Calculations on RhPb on 4H-SiC(000-1) with r2SCAN meta-GGA yield an interface energy of 0.49 J/m². Calculations on Fm-3m TaN(100) on I-42m Cu2CdGeTe4(001) with r²SCAN+rVV10 with HSE06 band edges (remark: this method failed a lab check: a barrier's change between two metals on one substrate) yield an electron barrier of 0.13 eV and a hole barrier of 0.40 eV. With dielectric-dependent PBE0, we obtain for amorphous Ti0.9Zr0.1O2 on Si (remark: a learned potential made the glass; this method failed its lab check) a calculated insulator gap of 4.836 eV. With r2SCAN meta-GGA, we obtain for HfO2 with a SrV overlayer (remark: a learned potential made the glass; this method failed a lab check: effective work function on HfO₂) an effective work function of 3.310 eV. Calculations on Lu3Ba on amorphous HfSiO4 with r2SCAN meta-GGA (remark: a learned potential made the glass; this method failed a lab check: effective work function on HfO₂) yield an effective work function of 3.621 eV. Calculations on CdSe (110) (F-43m)/YF3 (010) (Pnma) with r²SCAN+rVV10 with HSE06 band edges yield a valence offset (film less substrate) of 4.76 eV and a conduction offset (film less substrate) of -4.17 eV. With r²SCAN+rVV10, we obtain for a HfIr3 (100) (Pm-3m)/YSi2 (001) (I4_1/amd) junction a work of separation of 6.69 J/m², a shortest distance across of 2.33 Å and a contact potential of 0.69 eV. With r²SCAN+rVV10, we obtain for a V2GaC (0001) (P6_3/mmc)/Ba2ZrO4 (001) (I4/mmm) junction a shortest distance across of 2.05 Å and an interface dipole of 4.58 eV.